Computed values

r2SCAN run on PdPt₈CaSr₂ (C2/m), neutral Pt monovacancy (V_Pt) (7-fold site), 36-atom supercell, elemental reference states finished: defect formation energy = 1.82 eV
N12-SX run on (112̄0) ordered In₀.₂₅Al₀.₇₅P₀.₅Sb₀.₅ surface (R3m), thickness t = 8.4 Å finished: CBM depth below vacuum = 3.77 eV